Calculated properties

r2SCAN+rVV10 run on AcBiSc14Te14 (space group Cmcm) finished: mass density = 5.96 g/cc, E_compound − E_competing phases = 37 meV atom⁻¹, cohesive energy = 4.65 eV atom⁻¹, density of states at the Fermi energy = 0.61 per eV per atom
r2SCAN run on HfZnGa5 (space group P4/mmm) finished: mass density = 8.07 g/cc, E_compound − E_competing phases = 145 meV atom⁻¹, cohesive energy = 3.24 eV atom⁻¹, density of states at the Fermi energy = 0.31 per eV per atom